First-principles data

## elementary step CH3C(O)O* + O* → CH2C(O)O* + OH* on Ru(10-15)
r2SCAN+rVV10//rev-vdW-DF2 results
remark: not checked against measurements
reaction energy with each species adsorbed separately: 0.49 eV

## Mo(acac)3* + O* → Mo(CH3C(O)CC(CH3)O)(acac)2* + OH* on Mo(110), acac: acetylacetonate
r2SCAN+rVV10//rev-vdW-DF2 results
remark: this method puts whole depositions too far uphill
reaction energy with each species adsorbed separately: 0.98 eV